Calculated properties

ScFeRhGe (F-43m), no spin | r²SCAN | cell volume per atom 14 Å³ per atom
ZrSc2As2Se2 (R-3m) | r2SCAN+rVV10 | density 5.08 g/cm^3 | E_compound − E_competing phases 88 meV per atom | atomisation energy per atom 5.27 eV/atom | density of states at the Fermi level 0.17 per eV per atom
defect chalcopyrite HgAl2Se4 (I-4) | r²SCAN | density 5.19 g/cm^3 | E_compound − E_competing phases -36 meV per atom | atomisation energy per atom 3.37 eV/atom; vs experimental value: HgAl2Se4 (spinel, Fd-3m): density = 6.06 g/cm³ (metastable high-pressure phase, X-ray density)
Co3Fe (Immm), transition: Curie | r2SCAN linear response, mean field | mean-field TC from linear-response exchange parameters 2813 K
KSb2F11 (P-1) | DD-r2SCANH with spin-orbit coupling | calculated band gap 10.9 eV
c-Na3PSe4, start: r²SCAN | G0W0@r2SCAN | smallest vertical quasi-particle gap at the G₀W₀ level with an r²SCAN reference 2.97 eV | offset of the smallest direct gap above the band gap in G0W0 starting from r2SCAN 0.00 eV
GdBO3 (P-1) | r²SCAN | enthalpy of formation -3.3 eV/atom
PtLu2SrO6 (P21) | PBE | magnetic moment 0.0 μ_B/atom
Ag3CsS2 (P63/mmc) | HSEsol | enthalpy of formation -0.5 eV/atom
CuLiRb2Cl6 (Fm-3m) | r2SCAN+rVV10 | density 3.23 g/cm^3 | E_compound − E_competing phases 21 meV per atom | atomisation energy per atom 3.15 eV/atom
CoHfAs (Pnma), no spin | PBE | density 11.56 g/cm^3 | atomisation energy per atom 5.59 eV/atom | density of states at the Fermi level 0.12 per eV per atom
ThTiO4 (P21/c) | HSE06 | calculated lowest direct bandgap 4.77 eV
Sn2Ru2Ba (Fddd) | r²SCAN | cell volume per atom 25 Å³ per atom
CrAlMgO4 (Imma), double counting: following, kelvin: 1200 | PBEsol+DMFT at 1200 K, paramagnetic | largest long-lived local moment of the paramagnet along a single axis from dynamical mean-field theory 2.9 μB | max. local √⟨m_z²⟩ (DMFT) 3.08 μB
HfHgTl2Te4 (I-42m) | HSE06 | calculated lowest direct bandgap 1.69 eV
AuBeRbS2 (Cccm) | r²SCAN | calculated band gap 1.7 eV